intermediate state in Al-N bond cleavage by HBr(aq) in AlN modeled as the cluster Al(OH)2(H2O)-NHAl(OH)2(H2O), 3 further explicit waters, etchant at 1 mol/L, its parts already together, a path on which the metal first binds the new group; at this point: with the bond whole and a new group other than water on the metal / ωB97M-V/SMD//B3LYP-D4 / Al–N(leaving group) Wiberg bond index 0.43 / IAO net charge q(Al) of the central atom 1.30 e / q_IAO(leaving N) -1.04 e / Al-Br Wiberg bond order (new bond) 0.56
intermediate in the aqueous cleavage of the Al-N bond of Al(OH)2(H2O)-NHAl(OH)2(H2O) (a cluster model of AlN) by H2O2 (keeping its O-O bond), 3 further explicit waters, etchant at 1 mol/L, a path on which the metal first binds the new group; at this point: with the bond whole and a new group other than water on the metal / ωB97M-V/SMD//B3LYP-D4 / Al–N(leaving group) Wiberg bond index 0.45 / IAO net charge q(Al) of the central atom 1.48 e / q_IAO(leaving N) -1.05 e
TS1 (Al(OH)F(H2O)-NHAl(OH)2(H2O) + H3PO4, Al–N cleavage, AlN cluster model, aq.), 3 further explicit waters, etchant at 1 mol/L, a path on which the metal first binds the new group; at this point: Al-O forms / ωB97M-V/SMD//B3LYP-D4 / Al–N(leaving group) Wiberg bond index 0.47 / IAO net charge q(Al) of the central atom 1.52 e / q_IAO(leaving N) -1.04 e / Al-O Wiberg bond order (forming bond) 0.15
the transition state in the aqueous cleavage of the Al-N bond of Al(OH)2(H2O)-NHAl(OH)2(H2O) (a cluster model of AlN) by HCl, 3 further explicit waters, etchant at 1 mol/L, its parts already together, direct path with no adduct; at this point: Al-Cl forms and Al-N breaks / ωB97M-V/SMD//B3LYP-D4 / Al–N(leaving group) Wiberg bond index 0.09 / IAO net charge q(Al) of the central atom 1.37 e / q_IAO(leaving N) -1.08 e / Al-Cl Wiberg bond order (forming bond) 0.72